First-principles data

MS-B86bl gives Sn₄AuPd [P4/mmm, no. 123] a mean atomic volume of 24 A^3/atom.

EAM (force field) predicts that Mo₄Co₂Ta₃ [P3̄m1, no. 164] has a bulk elastic modulus of 193 GPa.

HSE06 predicts that Y4Sb3Bi [P2/c] (remark: doubtful: it includes the strain energy of another functional's geometry) has a formation energy per atom of -1.3 eV per atom.

GGA-PBEsol predicts that Cu₃Ta [P6̄m2, no. 187] has a bulk elastic modulus of 161 GPa.